| crystal | space group | theory | remark | mixing energy relative to Hf2Sn2S3Se5 and Hf2Sn2S3Te5 in the Pm structure [meV per atom] |
|---|---|---|---|---|
| Hf2S3Se4Sn2Te | Pm | SevenNet-0 (machine-learned potential) | doubtful: it includes the strain energy of another functional's geometry | -14.39 |